hexagonal CaBaPH [P63mc]; hybrid DFT (HSE06); calculated bandgap energy 2.48 eV
rutile-type WO2, (100) in-plane biaxial strain of -1%; DFT (PBEsol); calculated bandgap energy 0.00 eV
tetragonal Ag5SbO4S [P4/nmm], in the Ag5SbO4Se lattice; TM; calculated bandgap energy 0.00 eV
hexagonal PbAu [P63/mmc]; hybrid DFT (HSE06); calculated bandgap energy 0.00 eV
rhombohedral LiNO3 [R-3c]; DFT (PBEsol); calculated bandgap energy 3.03 eV
rhombohedral GaInSc2O6 [R3]; mBJ; calculated bandgap energy 5.20 eV
rhombohedral HfMg2SbO6 [R3]; rMS-RPBEl; calculated bandgap energy 0.00 eV
tetragonal Ni3RuY4 [I4/mmm]; SG4; calculated bandgap energy 0.00 eV
monoclinic Cd3MgSeTe3 [Cm]; HISS; calculated bandgap energy 1.95 eV
monoclinic In2Te2S3 [C2/m]; r2SCANh; calculated bandgap energy 1.14 eV
Ir2CoPt [P4mm], spins parallel; rVV10; calculated bandgap energy 0.00 eV
triclinic CdAgCuGeSe2Te2 [P1]; hybrid DFT (HSE06); calculated bandgap energy 0.67 eV